Computed values

Formula  Space group  Case  Method  Result
CsRbCa2As2  P4mm  -  hybrid DFT (HSE06)  calculated bandgap energy 1.97 eV
PtTeSe4  P-1  -  r2SCAN+D3(BJ)  formation enthalpy -0.16 eV/atom
Sn3Si4C3  P1  Vac(C)× defect (site 3 of 3), 30-atom host supercell, chemical potentials taken from the elemental phases  r2SCAN+SOC  E_f -2.07 eV
ordered InSe0.5S0.5  P63mc  two-dimensional crystal, 2-layer  HSE06+D3  cleavage energy 0.20 J/m^2